Calculated properties

pyrite-type PtP2 (space group Pa-3), Pt vacancy, in the growth that favours it most
functional: r²SCAN with HSE06 band edges
remark: further charges may be stable
formation energy with Fermi level at valence band top (charge +3): 4.96 eV
formation energy with Fermi level at valence band top (charge +2): 4.86 eV
formation energy with Fermi level at valence band top (charge +1): 4.52 eV
formation energy with Fermi level at valence band top (charge 0): 4.75 eV
formation energy with Fermi level at valence band top (charge -1): 5.31 eV
formation energy with Fermi level at valence band top (charge -2): 6.15 eV